DFT results

one Co atom on free-standing monolayer 1T-HfSe2 with two Se vacancies, one in each face and as close as they can be, where it lands, in a periodic sheet of 46 atoms | HSE06+rVV10 on r²SCAN+rVV10 geometries (remark: the spin state depends on the k-mesh) | ε<sub>HOMO</sub> relative to E<sub>vac</sub> on the atom's side: -5.06 eV | absolute LUMO level on the vacuum scale, atom side: -4.72 eV
one Ru atom on defect-free freestanding single-layer 1H-MoS<sub>2</sub>, adatom binding site, substrate supercell of 81 atoms | r²SCAN+rVV10 | ε<sub>HOMO</sub> relative to E<sub>vac</sub> on the atom's side: -5.23 eV | absolute LUMO level on the vacuum scale, atom side: -4.56 eV
single Cr atom on freestanding 1H-phase MoSe<sub>2</sub> monolayer with two Se vacancies on opposite faces at nearest sites, adatom binding site, substrate supercell of 79 atoms | r²SCAN+rVV10 | ε<sub>HOMO</sub> relative to E<sub>vac</sub> on the atom's side: -4.89 eV | absolute LUMO level on the vacuum scale, atom side: -4.20 eV
single Mg atom on Se-deficient freestanding monolayer 1T-PtSe<sub>2</sub>, one Se atom removed from the top surface, deposited from above, final relaxed position, 47 atoms in the periodic sheet | HSE06+rVV10 on r²SCAN+rVV10 geometries | ε<sub>HOMO</sub> relative to E<sub>vac</sub> on the atom's side: -5.58 eV | absolute LUMO level on the vacuum scale, atom side: -4.61 eV
one K atom on a free-standing 1H-WSe<sub>2</sub> monolayer with an Se tetravacancy, two adjacent sites vacant in both the top and bottom faces, adatom binding site, substrate supercell of 77 atoms | HSE06+rVV10 on r²SCAN+rVV10 geometries | ε<sub>HOMO</sub> relative to E<sub>vac</sub> on the atom's side: -4.66 eV | absolute LUMO level on the vacuum scale, atom side: -3.77 eV
1H-WS<sub>2</sub> monolayer, free-standing, with one top-side S point vacancy and one Nb atom, deposited from above, final relaxed position, 80 atoms in the periodic sheet | r²SCAN+rVV10 | ε<sub>HOMO</sub> relative to E<sub>vac</sub> on the atom's side: -4.76 eV | absolute LUMO level on the vacuum scale, atom side: -3.84 eV
one Li atom on a free-standing 1H-WSe<sub>2</sub> monolayer with an Se tetravacancy, two adjacent sites vacant in both the top and bottom faces, adatom binding site, substrate supercell of 77 atoms | HSE06+rVV10 on r²SCAN+rVV10 geometries | ε<sub>HOMO</sub> relative to E<sub>vac</sub> on the atom's side: -4.99 eV | absolute LUMO level on the vacuum scale, atom side: -4.08 eV
one W atom on free-standing monolayer 1H-WS2 with a vacancy of one W and three of its S neighbours (cut from the upper face), deposited from above, final relaxed position, 77 atoms in the periodic sheet | r²SCAN+rVV10 | ε<sub>HOMO</sub> relative to E<sub>vac</sub> on the atom's side: -5.48 eV | absolute LUMO level on the vacuum scale, atom side: -5.20 eV
one Sr atom on free-standing monolayer h-BN with a four-atom hole (one N and its three neighbours), where it lands, in a periodic sheet of 68 atoms | r²SCAN+rVV10 | ε<sub>HOMO</sub> relative to E<sub>vac</sub> on the atom's side: -5.71 eV | absolute LUMO level on the vacuum scale, atom side: -5.05 eV
single Li atom on freestanding 1H-phase MoSe<sub>2</sub> monolayer with two Se vacancies on opposite faces at nearest sites, adatom binding site, substrate supercell of 79 atoms | HSE06+rVV10 on r²SCAN+rVV10 geometries | ε<sub>HOMO</sub> relative to E<sub>vac</sub> on the atom's side: -5.08 eV | absolute LUMO level on the vacuum scale, atom side: -3.94 eV
lone gold adatom on suspended monolayer 1H-WS<sub>2</sub> with a tungsten monovacancy, adatom binding site, substrate supercell of 80 atoms | HSE06+rVV10 on r²SCAN+rVV10 geometries | ε<sub>HOMO</sub> relative to E<sub>vac</sub> on the atom's side: -5.61 eV | absolute LUMO level on the vacuum scale, atom side: -4.72 eV
one Cs atom on free-standing monolayer h-BN with a divacancy, where it lands, in a periodic sheet of 70 atoms | HSE06+rVV10 on r²SCAN+rVV10 geometries | ε<sub>HOMO</sub> relative to E<sub>vac</sub> on the atom's side: -5.15 eV | absolute LUMO level on the vacuum scale, atom side: -2.31 eV
single Ti atom on freestanding pristine monolayer 1T-PtSe<sub>2</sub>, adatom binding site, substrate supercell of 48 atoms | HSE06+rVV10 on r²SCAN+rVV10 geometries | ε<sub>HOMO</sub> relative to E<sub>vac</sub> on the atom's side: -5.43 eV | absolute LUMO level on the vacuum scale, atom side: -4.42 eV
single Fe atom on freestanding monolayer 1H-WS<sub>2</sub> with one W and its six coordinating S atoms removed, adatom binding site, substrate supercell of 74 atoms | HSE06+rVV10 on r²SCAN+rVV10 geometries | ε<sub>HOMO</sub> relative to E<sub>vac</sub> on the atom's side: -6.01 eV | absolute LUMO level on the vacuum scale, atom side: -5.49 eV
one Pd atom on free-standing monolayer 1T-PtSe2 with one Pt vacancy, where it lands from above, in a periodic sheet of 47 atoms | HSE06+rVV10 on r²SCAN+rVV10 geometries | ε<sub>HOMO</sub> relative to E<sub>vac</sub> on the atom's side: -5.43 eV | absolute LUMO level on the vacuum scale, atom side: -4.48 eV
one Li atom on defect-free freestanding single-layer 1H-MoTe<sub>2</sub>, adatom binding site, substrate supercell of 63 atoms | HSE06+rVV10 on r²SCAN+rVV10 geometries (remark: the spin state depends on the k-mesh) | ε<sub>HOMO</sub> relative to E<sub>vac</sub> on the atom's side: -3.91 eV | absolute LUMO level on the vacuum scale, atom side: -3.41 eV